Calculated properties

Q: What does HSE06-D3(BJ)//r2SCAN+rVV10 with a ωB97M-V cluster correction give for the reaction (O)2ZrCl2* + H2O → (O)2ZrCl(OH)* + HCl (co-reactant's ligand exchange; following O-H* + ZrCl4 → O-ZrCl3* + HCl and then O-H* + O-ZrCl3* → (O)2ZrCl2* + HCl; the grafted Zr is bonded to two O and one OH of the surface) on OH-functionalized amorphous SiO2 (4.1 groups/nm²) (lateral cell size 1.45 nm²) (remark: not checked against measurements; includes a rearrangement of the surface; one patch of a glass that a learned potential made)?
A: The adsorption energy prior to reaction (negative values indicate binding) is -1.05 eV.